crystal; symmetry; lab value; functional; result
Ba2OTe; P4/nmm; -; Boltzmann equation in r2SCAN; "relative coherence contribution to the lattice thermal conductivity at 300 K (BTE, r2SCAN) 5.25 %; max-to-min anisotropy ratio of the phonon thermal conductivity at 300 K from r²SCAN BTE calculations 2.27; lowest directional κL at 300 K (r2SCAN) 1.39 W/(m·K); mean relative phonon linewidth at 300 K (BTE, r2SCAN) 3.16 %; mean κ_lat at T = 300 K obtained by solving the phonon Boltzmann equation with r2SCAN force constants 2.55 W/(m·K)"
ordered Hg0.8Zn0.2S; R3m, no. 160; -; Slack's formula on r2SCAN's elastic constants; lattice thermal conductivity estimated with the Slack equation at 300 K 0.615 W/(m·K)
Ba2Sr2CaTi5O15; Pm; -; r2SCAN with independent particles and HSE06's gap; "V-number 22.6; polarization anisotropy of the absorption onset 0.53 eV; high-frequency dielectric constant ε∞ in the independent-particle approximation 4.79; maximum theoretical power conversion efficiency (PCE) of a solar absorber layer 500 nm thick 0.0 %; linear absorption coefficient at a wavelength of 589 nm 0.00 per μm"
BiSbO4; P-1, no. 2; -; a fit to the RPA's screening (on r2SCAN's bands); inverse screening length 1.37 Å⁻¹
NiO; Fm-3m, no. 225; -; harmonic phonons in HSE06 (as a correction to r2SCAN's, with PBEsol+U's Born charges); "mean phonon wavenumber at the HSE06 level 323 1/cm; HSE06 zero-point energy 60.2 meV/atom; HSE06 frequency of the lowest cell-doubling zone-boundary mode (imaginary modes shown as negative) 183 1/cm; highest HSE06 phonon frequency 573 1/cm; rms vibrational amplitude of oxygen along a single axis at 0 K with the HSE06 hybrid functional 0.0525 Å; average force constant of oxygen (HSE06) 170 N/m"
(001)-oriented ZnCa4O5 surface; I4/m, no. 87; -; r2SCAN meta-GGA; valence band maximum below the vacuum level 4.35 eV
CsCl-type RhSc; -; -; r2SCAN meta-GGA; "ρ 7.42 g/cm3; energy relative to competing phases -132 meV/atom; atomization energy per atom 5.80 eV per atom; DOS at EF 0.27 per eV per atom"
CsNa2P; Pmmn; -; HSE06 hybrid DFT; ΔHf -0.32 eV per atom
SnFe5; P-3m1, no. 164; -; Meep, on r2SCAN; "polarization extinction ratio (PER) of the wire grid at 193 nm 25.8 dB; transmission of the wire grid at 193 nm 28 %"
(211)-oriented PtPb2O6 surface; P4_2/mnm, no. 136; -; r2SCAN meta-GGA; surface energy 1.13 J/m^2
SrCrO4; P21/c; density = 3.895 g/cm³ (monoclinic, 288 K); r2SCAN meta-GGA; "ρ 3.93 g/cm3; energy relative to competing phases -166 meV/atom; atomization energy per atom 5.31 eV per atom"
18R-SnSe2; R-3m, no. 166; -; r2SCAN+rVV10; bulk modulus 32 GPa
SnLa3Te2; C2/c, no. 15; -; r2SCAN meta-GGA; "reflectance contrast between polarisations at 633 nm 4 points; mean interband contribution to Im ε between 800 and 2500 nm 4.8; mean absorption cross section per unit volume of a small sphere in water at wavelengths from 700 to 1350 nm 6.8 μm² per μm³; mean absorption cross section per unit volume of a small sphere in water at wavelengths from 400 to 700 nm 16.2 μm² per μm³"
Sr3RuO6; P21/c; -; Meep, on r2SCAN; "polarization extinction ratio (PER) of the wire grid at 248 nm 1.5 dB; transmission of the wire grid at 248 nm 94 %"
CaFe3O5; Cmcm; -; r2SCAN meta-GGA; net magnetic moment μ 0.00 μB per atom
YHS; P-6m2, no. 187; -; r2SCAN meta-GGA; cell volume per atom 15.2 Å^3/atom